DFT results

1. intermediate of the ligand exchange MoCl5 + Al(N(CH3)2)3 → Mo(N(CH3)2)Cl4 + Al(N(CH3)2)2Cl in the gas phase, doublet, both the original and the newly formed bonds present: ωB97X-V length of the Mo–Cl bond that is cleaved in the reaction 2.56 Å, Mayer bond order of the Mo–Cl bond broken in the reaction 0.65, length of the Al–N bond that is cleaved in the reaction 2.01 Å, Mayer bond order of the Al–N bond broken in the reaction 0.52, distance between the Mo and N atoms that become bonded in the reaction 2.16 Å, MBO of the Mo–N bond that forms in the reaction 0.65